{"formula": "dissociation of adsorbed AlH3Cl into adsorbed AlH3 and an adsorbed Cl atom on Al-terminated γ-TiAl(110)", "xc": "optB88-vdW//rev-vdW-DF2", "remark": "the same calculation in rev-vdW-DF2 missed its lab check; a bond is so stretched that an adsorbate may be little more than its pieces; the saddle has no imaginary mode on a rigid slab", "activation barrier from the adsorbed reactant [eV]": 0.81}
{"formula": "amorphous gallium-zinc oxide (1:2 Ga:Zn)", "case": "O atom (bonded to 4 Zn at 1.93 to 2.02 Å), pristine structure from quench run 1", "xc": "HSE06 on r2SCAN geometries", "remark": "such values missed their lab check; a learned potential made the glass", "quadrupole coupling C_Q of ¹⁷O [MHz]": -1.89}